At the r2SCAN level, tetragonal Cu3NiLa2Sb4 in #115 shows a volume per atom of 21.5 Å^3/atom.
According to r²SCAN+SOC, Co5Al in C2/m has an orbital magnetic moment of aluminum with spins along the b axis of -0.004 μ_B and a m_orb(Al) for M ∥ [−0.06 0 1] of -0.002 μ_B.